Computed values

compound & system & functional & mean atomic charge of Ca from Bader analysis [e] & mean atomic charge of Hf from Bader analysis [e] & mean atomic charge of O from Bader analysis [e] \\
\hline
antipolar orthorhombic Pbca HfO2 with a calcium cation fraction of 3.12% and a compensating oxygen-vacancy concentration of 1.56% of O sites & clamped to the polar phase's (001) plane at +1% biaxial strain, in its own lowest orientation, one quasi-random Hf31CaO63 cell & r2SCAN+rVV10 & 1.58 & 2.73 & -1.37 \\